DFT results

Task: estimate the GFN1-xTB (tight binding) result for Ag7Pb (space group Fm-3m).
Answer: bulk modulus 108 GPa